DFT results

Task: estimate the DFT-PBEsol result for the point defect Mn<sub>Ir</sub> (14-fold site) in rhombohedral Ir4 Zr3 [R-3] (substituted fraction x = 1/16).
Answer: substitution energy E<sub>sub</sub> 0.8 eV

Q: What does r2SCAN+rVV10 give for Bi$_{\mathrm{Ge}}$ in stannite ZnCu$_{2}$GeS$_{4}$ [I$\bar{4}$2m] (substitution level 1/4) (remark: doubtful: it includes the strain energy of another functional's geometry)?
A: The substitution energy E<sub>sub</sub> is 1.5 eV.

Q: What does MS0 give for the point defect Ir<sub>Ta</sub> in cubic KTaO<sub>3</sub> (substituted fraction x = 1/7) (remark: doubtful: it includes the strain energy of another functional's geometry)?
A: The substitution energy E<sub>sub</sub> is 9.0 eV.

Q: What does r2SCAN+rVV10 give for the point defect O<sub>F</sub> (next to 2 Ni and 1 Zn) in orthorhombic F8 Ni2 Sr1 Zn1 [Cmmm] (substituted fraction x = 1/32)?
A: The substitution energy E<sub>sub</sub> is 2.8 eV.

Q: What does rVV10 give for the point defect Te<sub>Br</sub> in triclinic Br2 Pd1 Se6 [P-1] (substituted fraction x = 1/6)?
A: The substitution energy E<sub>sub</sub> is 1.1 eV.

Task: estimate the SCAN+rVV10 result for H substituting for O in SrIn2O4 [Fd-3m] (1 in 16) (remark: doubtful: it includes the strain energy of another functional's geometry).
Answer: substitution energy E<sub>sub</sub> 4.9 eV

Q: What does PET-OMat-S (machine-learned potential) give for the point defect As<sub>Se</sub> (next to 3 Cd and 1 Mg) in rhombohedral Cd5 Mg1 S2 Se4 [R3] (substituted fraction x = 1/8)?
A: The substitution energy E<sub>sub</sub> is 2.0 eV.

Task: estimate the DFT-r2SCAN result for Zn substituting for In in ScCd3InO6 [R3m] (1 in 4).
Answer: substitution energy E<sub>sub</sub> 3.1 eV

Task: estimate the vdW-DF2 result for the point defect Zr<sub>Al</sub> (site 2 of 2) in monoclinic Al2 Ca1 O4 [P2<sub>1</sub>/m] (substituted fraction x = 1/8) (remark: doubtful: it includes the strain energy of another functional's geometry).
Answer: substitution energy E<sub>sub</sub> 3.0 eV

Task: estimate the PET-OMAD-S (machine-learned potential) result for the point defect Ga<sub>Ge</sub> (next to 6 Hf and 3 Pd) in trigonal Ge1 Hf1 Pd1 [P31m] (substituted fraction x = 1/9).
Answer: substitution energy E<sub>sub</sub> 0.5 eV

Q: What does optPBE-vdW give for Ge substituting for Fe in Sr2FeNbO6 [Fm-3m] (1 in 4) (remark: doubtful: it includes the strain energy of another functional's geometry)?
A: The substitution energy E<sub>sub</sub> is -0.9 eV.

Task: estimate the PET-OMat-S (machine-learned potential) result for the point defect Pt<sub>Pd</sub> (5-fold site) in orthorhombic Ge4 La2 Pd3 Ti1 [C222] (substituted fraction x = 1/9).
Answer: substitution energy E<sub>sub</sub> -0.4 eV

Q: What does SCAN give for As substituting for Bi (site 1 of 3) in Bi3SbSe3Te3 [Cm] (1 in 12) (remark: doubtful: it includes the strain energy of another functional's geometry)?
A: The substitution energy E<sub>sub</sub> is 0.5 eV.

Q: What does DFT-PBEsol give for Fe substituting for Pt in NbPtSi [Pnma] (1 in 8)?
A: The substitution energy E<sub>sub</sub> is 0.3 eV.

Task: estimate the r2SCAN+rVV10 result for Zn substituting for Co in TaCo2Al [Fm-3m] (1 in 16) (remark: doubtful: it includes the strain energy of another functional's geometry).
Answer: substitution energy E<sub>sub</sub> 1.4 eV

Task: estimate the SevenNet-l3i5 (machine-learned potential) result for the point defect Bi<sub>Se</sub> (site 1 of 2) in orthorhombic Cu3 P1 S2 Se2 [Pmn2<sub>1</sub>] (substituted fraction x = 1/8).
Answer: substitution energy E<sub>sub</sub> 0.7 eV

Task: estimate the DFT-HSE06 result for Ag substituting for Cu in Ba2IrCu [R3m] (1 in 7).
Answer: substitution energy E<sub>sub</sub> 0.2 eV

Q: What does DFT-r2SCAN give for Ir substituting for Fe in FeAl [Pm-3m] (1 in 16) (remark: doubtful)?
A: The substitution energy E<sub>sub</sub> is -3.5 eV.

Task: estimate the vdW-DF2 result for the point defect Ca<sub>V</sub> in D022 VAl<sub>3</sub> (substituted fraction x = 1/9).
Answer: substitution energy E<sub>sub</sub> 1.9 eV

Q: What does PET-OMAD-S (machine-learned potential) give for the point defect Mg<sub>Cu</sub> in orthorhombic Ca2 Cu1 O3 [Immm] (substituted fraction x = 1/5)?
A: The substitution energy E<sub>sub</sub> is -2.5 eV.

Task: estimate the DFT-r2SCAN result for the point defect Si<sub>Mn</sub> in Heusler Co<sub>2</sub>MnGa (substituted fraction x = 1/8).
Answer: substitution energy E<sub>sub</sub> -0.5 eV

Q: What does optB86b-vdW give for Ni substituting for Ge in Mg3CuAl3Ge2 [P31m] (1 in 6) (remark: doubtful: it includes the strain energy of another functional's geometry)?
A: The substitution energy E<sub>sub</sub> is -0.4 eV.

Task: estimate the MACE-MPA-0 (machine-learned potential) result for the point defect Be<sub>Te</sub> in β-TeO<sub>3</sub> (substituted fraction x = 1/8).
Answer: substitution energy E<sub>sub</sub> 4.2 eV

Task: estimate the DFT-HSE06 result for Te-site vanadium in orthorhombic Ag2 Se4 Te1 [Pbam] (substituted fraction x = 1/4) (remark: doubtful: it includes the strain energy of another functional's geometry).
Answer: substitution energy E<sub>sub</sub> -3.4 eV

Q: What does SevenNet-l3i5 (machine-learned potential) give for the point defect Ga<sub>Si</sub> (site 2 of 3) in orthorhombic Ge1 Si1 W1 [Fmm2] (substituted fraction x = 1/12)?
A: The substitution energy E<sub>sub</sub> is 0.4 eV.

Q: What does MACE-MPA-0 (machine-learned potential) give for the point defect Sr<sub>Ba</sub> in tetragonal Ba1 Cu1 Ge3 [I4mm] (substituted fraction x = 1/5)?
A: The substitution energy E<sub>sub</sub> is 0.0 eV.

Task: estimate the PET-MAD-S 1.6 (machine-learned potential) result for Ga substituting for Al in Pt5AlSi [P4/mmm] (1 in 4).
Answer: substitution energy E<sub>sub</sub> 1.1 eV

Q: What does DFT-r2SCAN give for Mo-site vanadium (next to 1 Mo, 3 Ta and 4 W) in trigonal Mo4 Ta2 W3 [P-3m1] (substituted fraction x = 1/16)?
A: The substitution energy E<sub>sub</sub> is 0.0 eV.

Q: What does optB88-vdW give for Be substituting for Bi (3-fold site) in pilsenite (Bi4Te3) [R-3m] (1 in 16) (remark: doubtful: it includes the strain energy of another functional's geometry)?
A: The substitution energy E<sub>sub</sub> is 1.9 eV.

Q: What does DFT-PBEsol give for La substituting for Th in Rb2CaThSe4 [P2/m] (1 in 4)?
A: The substitution energy E<sub>sub</sub> is 1.2 eV.

Q: What does DFT-HSE06 give for the point defect Sr<sub>Y</sub> (15-fold site) in hexagonal Sn3 Y5 [P6<sub>3</sub>/mcm] (substituted fraction x = 1/20) (remark: doubtful: it includes the strain energy of another functional's geometry)?
A: The substitution energy E<sub>sub</sub> is 0.8 eV.

Q: What does DFT-r2SCAN give for the point defect Na<sub>Hf</sub> in monoclinic Hf1 Te3 [P2<sub>1</sub>/m] (substituted fraction x = 1/8) (remark: doubtful: it includes the strain energy of another functional's geometry)?
A: The substitution energy E<sub>sub</sub> is 2.5 eV.